Calculations on gaseous YCl2(OMe) (name: dichloro(methoxo)yttrium) with binary-encounter-Bethe (BEB) theory on Hartree-Fock orbitals with an ωB97M-V threshold (remark: not checked against measurements; Hartree-Fock's electronic state may differ from DFT's) yield a total electron ionization cross section at 12 eV of 0.173 Å², a total electron ionization cross section at 15 eV of 2.07 Å², a total electron ionization cross section at 20 eV of 5.44 Å², a total electron ionization cross section at 30 eV of 9.88 Å², a total electron ionization cross section at 50 eV of 13.6 Å² and a total electron ionization cross section at 70 eV of 14.4 Å².
With ωB97M-V//ωB97X-D3(BJ), we obtain for the gas-phase ligand exchange IrCp(CO)2 + Al(CH3)3 → Ir(CH3)(CO)2 + Al(CH3)2Cp (remark: not checked against measurements) an enthalpy of reaction at 298 K of 169.1 kJ/mol, a ΔG of reaction at 100 °C and 1 bar of 159.6 kJ/mol, a ΔG of reaction at 200 °C and 1 bar of 157.0 kJ/mol, a ΔG of reaction at 300 °C and 1 bar of 154.2 kJ/mol and a ΔG of reaction at 400 °C and 1 bar of 151.5 kJ/mol.
With PBEsol + non-self-consistent spin-orbit coupling on rescaled r2SCAN geometries, we obtain for a free-standing 1.81 nm thick (111) film of cubic ruthenium aluminide (RuAl) in Pm-3m, cubic (21 atomic layers thick, Al-terminated top and bottom, current in the [1-21] direction at 300 K) (remark: not checked against measurements) a Sharvin conductance per unit width of 17.9 G₀/nm, a ballistic conductance per unit cross-sectional area of 0.769 ×10¹⁵ S/m², a ballistic conductance per unit area relative to bulk of 0.574 and a conductivity relative to bulk at the same constant relaxation time of 0.315.
Calculations on the reaction Mo(CO)6 → Mo(CO)5* + CO on TiN(111):F (one F in each N site of the next layer to grow) (simulation cell cross-section 0.93 nm²) with rev-vdW-DF2//r2SCAN+rVV10 (remark: not checked against measurements) yield a ΔE_rxn (separated reactants → adsorbed products) of 0.93 eV, a reaction energy between isolated reactants and isolated products of 1.09 eV and a reaction energy for desorption of the gaseous product of 0.16 eV.
With r2SCAN+rVV10, we obtain for a Cl atom (bonded to 3 Mo of the surface) of reacted Si(nPr)Cl3 (split into C3H7Cl2Si (on O) and Cl (on Mo)) on p(2×1)-O/Mo(110) (0.5 ML, threefold hollow) (adsorbed at a surface density of 0.89 × 10¹⁴ per cm²) (remark: other products may be lower) a min. Cl-Mo bond length (to surface) of 2.48 Å, a maximum Cl–Mo bond distance to the substrate of 2.64 Å and a height above the topmost non-hydrogen atom of the adsorbate-free surface of 0.8 Å.
Calculations on Mg_i in amorphous AlN (charge state 0, averaged over the lowest-energy site in each cell) with DFT-r2SCAN (remark: this method missed its lab check; a learned potential made the glass) yield a separation of the magnesium atom from its closest neighbor of 2.03 Å.
With HSE06 on r2SCAN geometries, we obtain for an In atom (bonded to 5 O at 2.06 to 2.31 Å) in a-InGaZnO (In:Ga:Zn = 5:1:3) (defect-free, melt-quenched sample 3) (remark: such values missed their lab check, which had only other elements; a learned potential made the glass) a ¹¹⁵In nuclear quadrupole coupling constant (C_Q) of 343 MHz.
Calculations on gaseous Mo(NH2)(CO)2(NO) with ωB97X-D3(BJ) yield an electric dipole magnitude of 3.03 D.
With r2SCAN+rVV10, we obtain for Pt adatom on a free-standing 1T-HfS2 monolayer containing a single top-layer S vacancy (relaxed adsorption configuration, approached from below) a Pt Bader charge of -0.69 e, a Hirshfeld moment on Pt of 0.00 μB, a net spin moment of 0 μB, a minimum Pt–S separation of 2.40 Å and a minimum Pt–Hf separation of 2.61 Å.
Calculations on gaseous ReO3Cl (name: chlorotrioxorhenium) with ωB97M-V//ωB97X-D3(BJ) yield an oxygen 2p content of the orbital vacated by vertical electron removal of 96 % and an RMS radius of the orbital vacated by vertical ionization of 1.6 Å.
With PBEsol + Boltzmann transport, we obtain for clean, atomically flat fcc Rh(331) (primitive in-plane cell) (remark: the same calculation in r2SCAN missed its lab check) a fraction of drift momentum lost in surface scattering, 1 - p (0 if specular) of 0.855, a Δρ·d per surface, thick-film limit, averaged over current directions of 4.93 μΩ cm nm, a Δρ·d per surface, thick-film limit, I ∥ [1-10] of 3.38 μΩ cm nm, a Δρ·d per surface, thick-film limit, I ∥ [11-6] of 6.48 μΩ cm nm, a complement of the specularity parameter, 1 - p, before structural relaxation (0 for specular scattering) of 0.821 and a surface-scattering contribution to the resistivity–thickness product per surface, thick-film limit, for fully diffuse scattering (p = 0) of 5.77 μΩ cm nm.
Calculations on gaseous pyrrolidine⁺ (doublet, cation of: pyrrolidine) with ωB97X-D3(BJ) yield a zero-point energy correction of 3.505 eV.